r²SCAN on HSE06 geometries gives a copper-for-gallium substitution in zincblende GaP (charge -1, spin 1/2, about C1 symmetry, nucleus: Cu with 4 P at 2.29 to 2.30 Å, part of the defect and with the most spin) (remark: transition-metal guests' couplings missed their lab check; the orbital term is left out, and may be large) an axial ⁶³Cu hyperfine coupling b (A∥ = a + 2b) of -77.1 MHz. r²SCAN ΔSCF on r²SCAN+rVV10 geometries predicts that a surface O atom (bonded to 3 In, and to Hf of the adsorbate; 0.3 Å below the adsorbate-free surface's top heavy atom) beside intact adsorbed Hf(NEtMe)4 on bare (111) surface of cubic bixbyite In₂O₃ (coverage = 0.56/nm2) (remark: its lab check passed, but had no case like this) has a core-level O 1s binding energy (from the vacuum level of the adsorbate-free surface, calibrated to one measured line) of 535.13 eV, a core-level O 1s binding-energy shift (relative to the substrate's own line) of 0.19 eV, an initial-state part of the O 1s shift (relative to the substrate's own line) of 0.10 eV and a final-state (screening) part of the O 1s shift (relative to the substrate's own line) of 0.09 eV. r²SCAN + Boltzmann transport gives LiRh3 (Imm2) (remark: this method missed its lab check) a phonon-limited resistivity at 673 K (along a) of 17.5 μΩ cm, a phonon-limited resistivity at 673 K (along b) of 44.4 μΩ cm, a phonon-limited resistivity at 673 K (along c) of 28.0 μΩ cm and a phonon-limited resistivity at 673 K (averaged over directions) of 26.0 μΩ cm. r2SCAN meta-GGA gives Hf on Si's site near the interface of orthorhombic Hf0.5Zr0.5O2(100) on amorphous SiO2 (1.0 Å into the amorphous SiO2 from interface 2, at a site bonded to 5 O) (remark: one site in one model; involves a charge at which the stack's own anions bond to each other; the same calculation in HSE06 missed its lab check) an effective correlation energy U (charge +1) of -0.63 eV. ωB97X-D3(BJ) predicts that the reactant complex of the gas-phase ligand exchange Ni(acac)2 + Si2H6 → NiH(acac) + CH3C(O)CHC(CH3)OSiH2SiH3 (triplet; acac: acetylacetonate) has a total Hirshfeld charge on the first reactant's atoms of 0.02 e and a net spin population on the first reactant's atoms of 1.96. rev-vdW-DF2 gives the Al(C₂H₅)₂Cl* → Al(C₂H₅)₂* + Cl* step on the (001) face of Al/Cu-terminated η2-CuAl, indexed with b < c < a (remark: this method missed its lab check) an activation barrier from the adsorbed reactant of 0.63 eV and an energy of the transition state relative to the gas-phase reactant of -1.16 eV. HSE06 on r²SCAN geometries gives an O atom (bonded to 2 Ga and 1 Zn at 1.82 to 2.00 Å) in amorphous Ga-Zn oxide (Ga:Zn = 1:5) (defect-free, quenched sample 7) (remark: such values missed their lab check; a learned potential made the glass) a quadrupole coupling C_Q of ¹⁷O of 4.92 MHz. optB86b-vdW on r²SCAN geometries gives vacancy-mediated manganese diffusion in Ru₂Al₃ intermetallic (I4/mmm, #139) (on the Al sublattice, in a pair with one Al vacancy) (remark: not checked against measurements) a solute-vacancy binding energy (positive if they attract) of -0.03 eV. PBEsol on r²SCAN geometries gives Nb migration by the vacancy mechanism in VN (P-6m2) (on V's site, paired with a vacancy of V) (remark: not checked against measurements) a solute-vacancy binding energy (positive if they attract) of 0.64 eV. PBE0-D3(BJ)/SMD//B3LYP-D4 predicts that the aqueous cleavage of the Ga-O bond of Ga(OH)F(H2O)-OGa(OH)2(H2O) (a cluster model of Ga2O3) by H3PO4 (3 further explicit waters, etchant at 1 mol/L, a path on which the metal first binds the new group) (remark: this method missed its lab check; includes the metal's uptake of water; the metal may hold too few waters; forms with a further bridge, which can be much lower, were left out) has a Gibbs energy of the reactant complex relative to the separated reactants (25 °C) of -50.1 kJ/mol, a Gibbs energy of the first transition state relative to the separated reactants (Ga-O forms, 25 °C) of -12.3 kJ/mol, a Gibbs energy of the intermediate relative to the separated reactants (with the bond whole and a new group other than water on the metal, 25 °C) of -59.8 kJ/mol, a Gibbs energy of the second transition state relative to the separated reactants (Ga-O breaks, 25 °C) of -11.1 kJ/mol and a Gibbs energy of the product complex relative to the separated reactants (25 °C) of -52.4 kJ/mol. r²SCAN+rVV10 predicts that MoO₂Cl₂/c(2×2)-Cl/Cu(100), θ(Cl) = 0.5 ML in fourfold hollow sites (intact molecule, surface coverage 0.99 nm^-2) has a net Bader charge on the adsorbate of -0.02 e and a work function change on adsorption of 0.19 eV. GGA-PBEsol gives the band of the rock of CH3 bonded to N (the 2nd highest in wavenumber of 3 such; 2 modes per cell) at the reacting site after the step O-Mo(NMe2)3* → O-MoH(NMe2)2* + MeN=CH2 (earlier: Mo(NMe2)4 binds at O-H and loses NMe2 as HNMe2) on α-cristobalite SiO₂(101) with a single-silanol density of 4.9 nm⁻² (lateral cell size 1.6 nm²) (remark: not checked against measurements; the product may have lower forms) an infrared intensity (per cell, field normal to the surface) of 2.0 km/mol. transition-state theory with Eckart tunneling on ωB97M-V//ωB97X-D3(BJ) predicts that the vapor-phase ligand metathesis of GeCl₄ with BBr₃ giving GeBrCl₃ and BBr₂Cl (remark: not checked against measurements) has a log10 of the rate constant in cm³ molecule⁻¹ s⁻¹ (100 °C, high-pressure limit) of -29.5, a log10 of the rate constant in cm³ molecule⁻¹ s⁻¹ (200 °C, high-pressure limit) of -26.4, a log10 of the rate constant in cm³ molecule⁻¹ s⁻¹ (300 °C, high-pressure limit) of -24.4 and a log10 of the rate constant in cm³ molecule⁻¹ s⁻¹ (400 °C, high-pressure limit) of -22.9. r2SCAN meta-GGA predicts that a Ga atom (with a share of the trapped electrons; neighbours O at 1.87, 1.88 and 1.90 Å; nearest metal Ga at 2.46 Å; 1.63 Å from the defect) at an O vacancy (charge 0; the missing O was bonded to 3 Ga; nearest metals Ga at 1.5 Å, Ga at 1.6 Å, Ga at 2.1 Å, Ga at 3.6 Å and Ga at 3.7 Å) in amorphous Ga-Zn-O with Ga:Zn = 5:1 (remark: such values missed their lab check; a learned potential made the glass) has a quadrupole coupling C_Q of ⁷¹Ga of 22.7 MHz and a field-gradient asymmetry η of 0.76. RPBE on rescaled rev-vdW-DF2 geometries predicts that one I atom filling a single Ni vacancy 3.3 Å beneath the Ni/Si-terminated (010) facet of NiSi (lattice parameters b < a < c) (remark: the same calculation in rev-vdW-DF2 missed its lab check on pure metals; metastable, as a structure with a displaced host atom lies over 1 eV lower) has a substitution energy (I taken from gaseous HI minus ½ H2, Ni returned to ferromagnetic solid Ni) of 6.23 eV. HSE06 hybrid DFT predicts that the iron–calcium complex (Fe(Ga)–Ca(Ga)) in β-Ga₂O₃ (C2/m, #12) (charge -1, spin 5/2, on the Ga site with 6 O at a mean 2.00 Å and the Ga site with 6 O at a mean 2.00 Å, about C1 symmetry, nucleus: O with 2 Ga at 1.83 to 1.85 Å and 1 Fe at 1.99 Å, 1.99 Å from the atom with the most spin) has a principal ¹⁷O hyperfine value (smallest in size) of -12.7 MHz, a principal ¹⁷O hyperfine value (middle in size) of -14.7 MHz, a principal ¹⁷O hyperfine value (largest in size) of -19.5 MHz and a core-polarization part of the isotropic ¹⁷O hyperfine coupling of 2.23 MHz. RPBE//r²SCAN+rVV10 predicts that the reaction Al* + F* + HNMe2(g) → Al(NMe2)* + HF(g) at a top Al atom (originally bonded to 6 F) on sixfold-coordinated site on the α-AlF₃ (01-12) surface (lateral cell area of 1.92 nm²) (remark: not checked against measurements) has a reaction energy of the ligand's uptake of 1.73 eV. r²SCAN+rVV10 gives OH adsorbed on bare Si(111), with adatoms and rest atoms (2×2) (coverage 0.65 per nm², intact) (remark: the gap nearly closes, so it's sensitive to the cell and method) a vacuum level shift on adsorption of -0.06 eV and a magnitude of the adsorbate's Hirshfeld spin moment of 0.00 μB. DD-PBE0 on HSE06 geometries predicts that a palladium-for-titanium substitution in rutile TiO₂ (charge +1, spin 1/2, about C1 symmetry, nucleus: O with 2 Ti at 1.93 to 1.97 Å and 1 Pd at 1.96 Å, 3.89 Å from the atom with the most spin) (remark: a lower, rearranged state exists) has an isotropic ¹⁷O hyperfine coupling a of 1.00 MHz, an axial ¹⁷O hyperfine coupling b (A∥ = a + 2b) of -7.73 MHz, a quadrupole coupling eQVzz/h of ¹⁷O of -6.47 MHz and a net spin on the atom (in its Voronoi cell) of 0.027 electrons. r²SCAN ΔSCF gives a Ti atom (bonded to 1 C at 2.13 Å, 4 Al at 2.68 to 3.00 Å and 1 Hf at 3.19 Å; 2.9 Å from the defect's centre; in the electrode's outer plane) at F on O's site (2.7 Å into the monoclinic HfO2(001) from the electrode's outer plane) in a stack of m-phase HfO₂(001) contacted on both sides by Ti₃AlC(001) (remark: atoms' shifts narrowly missed their lab check; one small model of the interface; atoms move off their sites; the stack's own moments are left out) a core-level Ti 2p binding-energy shift (relative to the same atom without the defect) of -0.29 eV. rev-vdW-DF2 predicts that the band of the bend of OH bonded to Ga (mixed with the bend of OH bonded to two Zn; one mode per cell) at the reacting site before the step O-H* + O-SiH2(NEt2)* → (O)2SiH2* + HNEt2 (earlier: SiH2(NEt2)2 binds at O-H and loses NEt2 as HNEt2) on amorphous InGaZnO4 with 6.9 OH per nm² (1.2 nm² cell) (remark: such values missed their lab check in r2SCAN+rVV10; one small patch, and a learned potential made the glass) has a harmonic wavenumber of 829 cm-1. rev-vdW-DF2 gives Al(acac)Cl adsorbed on Al/Ru-terminated RuAl(110) (acac: acetylacetonate) a C-H bond length within the adsorbate of 1.21 Å, a longest C-C bond length within the adsorbate of 1.50 Å, a longest Al-O bond length within the adsorbate of 1.88 Å, a C-O bond length within the adsorbate of 1.42 Å and a Al-Cl bond length within the adsorbate of 2.13 Å. LAK on r²SCAN geometries gives an O atom (bonded to 1 Ga and 2 Zn; to 2 Ga and 2 Zn without the defect; 2.13 Å from the defect) at an O vacancy (charge 0; the missing O was bonded to 2 Ga and 2 Zn; nearest metals Zn at 2.1 Å, Ga at 2.2 Å, Ga at 2.2 Å, Zn at 2.3 Å and Ga at 3.5 Å) in amorphous Ga-Zn-O with Ga:Zn = 2:1 (remark: such values missed their lab check; a learned potential made the glass; the sign means little, as η is near 1) a quadrupole coupling C_Q of ¹⁷O of 4.45 MHz. r²SCAN-D4//ωB97X-D3(BJ) gives gaseous MnEt(CO)4 (name: tetracarbonyl(ethyl)manganese) (remark: not checked against measurements; the double hybrid and the other functionals disagree) a vertical ionization energy of 8.30 eV and an adiabatic ionization energy of 8.08 eV. r²SCAN+rVV10 with HSE06 band edges predicts that a lithium-for-indium substitution in indium aluminum arsenide In₃AlAs₄ (P-43m, #215) (ordered phase of the alloy) has a highest stable charge of 0.00 e and a lowest stable charge of -2 e. r²SCAN ΔSCF on r²SCAN+rVV10 geometries gives an Al atom (in C2H6Al; bonded to 2 C, and to 3 Pd of the surface) of the adsorbed product of the step AlMe3 → AlMe2* + Me* on bare Pd(111) (coverage 0.95 per nm²) (remark: its lab check passed, but had no case like this; its calibration, in a metal, may not carry over; the product may have lower forms) a core-level Al 2p3/2 binding energy (from the Fermi level, calibrated to one measured line) of 72.57 eV. HSE06 hybrid DFT predicts that the yttrium–lanthanum complex (Y(Hf)–La(Hf)) in hafnon (HfSiO₄) (ground-state configuration in each charge state) (remark: not checked against measurements) has a transition level above valence band (0/-1) of 0.50 eV, a pressure coefficient of the transition level's height above the valence band (0/-1) of -4 meV/GPa and a pressure coefficient of the transition level's depth below the conduction band (0/-1) of 28 meV/GPa. GGA-PBEsol predicts that an Au adatom on Ir(100) (remark: the same calculation in r2SCAN+rVV10 missed its lab check on barriers) has a hopping diffusion barrier in the easiest direction of 0.647 eV. r²SCAN+rVV10 gives a C atom (bonded to O and W; one of 3 alike) of intact adsorbed W(CO)6 on clean (0001) surface of β-Si₃N₄ (coverage = 0.67/nm2) (remark: the surface is metastable, as it has a lower form) a bond length C-O of 1.15 Å, a bond length C-W of 2.05 Å and a height above the adsorbate-free surface's top heavy atom of 3.4 Å. r²SCAN+rVV10//rev-vdW-DF2 gives the reaction Al(CH3)3* → Al(CH3)2* + CH3* on Al/Sc-terminated Al3Sc(111) precovered with 5.2 I per nm² (1.16 nm² cell) (remark: the same calculation in rev-vdW-DF2 missed its lab check on clean surfaces' barriers; the layer rearranges into a higher form than its reference, and a lower one may exist; it binds differently on the clean surface) an energy of the transition state less that on the clean surface, both relative to the gas of 0.88 eV. r²SCAN+rVV10 predicts that the reaction RuO4 → RuO3* + O* (dissociative adsorption) on Rh(111) clean surface (0.99 nm² slab cell) (remark: r2SCAN+rVV10's magnetism here may be an artefact) has a zero-point correction to the activation barrier (from the adsorbed state) of -0.03 eV, a zero-point correction to the transition-state energy (relative to the separated reactants) of -0.05 eV, a zero-point correction to the adsorption energy before reaction of -0.02 eV and a zero-point correction to the reaction energy (from the separated reactants to the product) of -0.01 eV. TASK on r²SCAN geometries predicts that AlN:C (P63mc, [C] = 3.0×10²¹ cm⁻³, 6.25% of Al sites) (neutral dopant superlattice, lattice fixed at the undoped r2SCAN value, Cs site, without SOC) (remark: not checked against measurements) has a computed mean energy of the second-lowest majority-spin impurity band in the gap (above the valence band edge) of 3.22 eV, a computed bottom of the second-lowest majority-spin impurity band in the gap (above the valence band edge) of 3.07 eV, a computed top of the second-lowest majority-spin impurity band in the gap (above the valence band edge) of 3.33 eV, a filling of the second-lowest majority-spin impurity band in the gap of 100 %, a share on C of the second-lowest majority-spin impurity band in the gap of 49 % and a share on C's neighbors of the second-lowest majority-spin impurity band in the gap of 33 %.